DFT results

| Formula | Symmetry | Functional | Atomic volume [Å3/atom] |
|---|---|---|---|
| LaHf2CoIr | Cmcm | MACE-MPA-0 (machine-learned potential) | 22 |
| Nb2Pd3Pt3 | No. 21 | HISS | 15 |
| SrPbCl4 | No. 123 | r2SCAN | 29 |
| ordered WS1.5Se0.5 | No. 156 | rev-vdW-DF2 | 19 |